Calculated properties

compound; space group; functional; result
Gd3NCl6; P-1, #2; DFT-HSE06; "calculated smallest valence-to-conduction band separation at the same k-point 4.98 eV; calculated energy gap including spin-orbit interaction 4.78 eV"
hexagonal GeSb4Te7; P-3m1; r²SCAN+rVV10; calculated smallest valence-to-conduction band separation at the same k-point 0.35 eV
LaGeS3; P2_1/c, #14; DFT-HSE06; "calculated smallest valence-to-conduction band separation at the same k-point 3.14 eV; calculated energy gap including spin-orbit interaction 2.90 eV"
Ba2InSbTe5; Pnma, #62; DFT-HSE06; "calculated smallest valence-to-conduction band separation at the same k-point 1.73 eV; calculated energy gap including spin-orbit interaction 1.57 eV"
cubic double perovskite Ba2ZnUO6; -; DFT-HSE06; calculated smallest valence-to-conduction band separation at the same k-point 3.62 eV
Li4Zr3O8; P2/c, #13; DFT-HSE06; "calculated smallest valence-to-conduction band separation at the same k-point 5.51 eV; calculated energy gap including spin-orbit interaction 5.44 eV"
CdIn4Sb4Se; Cm; HSE06+D3; "calculated smallest valence-to-conduction band separation at the same k-point 0.66 eV; calculated energy gap including spin-orbit interaction 0.45 eV; mass per unit volume 5.85 g cm⁻³; formation energy with respect to competing phases 28 meV/atom"
Zr3WN6; Ia-3, #206; DFT-HSE06; "calculated smallest valence-to-conduction band separation at the same k-point 1.87 eV; calculated energy gap including spin-orbit interaction 1.83 eV"
AgCdInSe3; I-42d, #122; DFT-HSE06; "calculated smallest valence-to-conduction band separation at the same k-point 1.05 eV; calculated energy gap including spin-orbit interaction 0.98 eV"
Ba4Fe4O11; P1, #1; DFT-HSE06; "calculated smallest valence-to-conduction band separation at the same k-point 1.89 eV; calculated energy gap including spin-orbit interaction 1.84 eV"
AgCuZnSnTe4; I-4, #82; DFT-HSE06; calculated smallest valence-to-conduction band separation at the same k-point 0.43 eV
BaPt4As6; C2/c; DFT-HSE06; "calculated smallest valence-to-conduction band separation at the same k-point 0.65 eV; calculated energy gap including spin-orbit interaction 0.64 eV"